Simulation summary

Crystal, Space group, Case, Functional, Result
cubic CTi2, -, "O_i[0], 24-atom supercell", GGA-PBE, mean density of states in a window of roughly ±0.4 eV centred on E_F 0.517 states/eV per atom
A15 CoV3, -, "Ga_Co, Ga doping level: 25%", PW91, mean density of states in a window of roughly ±0.4 eV centred on E_F 1.163 states/eV per atom
Mn-Co-Ni compound Mn2Co3Ni3, P-4m2, "Zn_Ni (next to 4 Co, 4 Mn and 4 Ni), Zn doping level: 16.7%", rSCAN, mean density of states in a window of roughly ±0.4 eV centred on E_F 0.801 states/eV per atom; spin polarisation near the Fermi level -53.74 %; total spin moment per cell 27.42 Bohr magnetons; max. atomic spin moment m_s 3.565 Bohr magnetons
TiNbAlC, P-3m1, "neutral C vacancy (next to 6 Ti), 32-atom cell", GGA-PBEsol, mean density of states in a window of roughly ±0.4 eV centred on E_F 0.443 states/eV per atom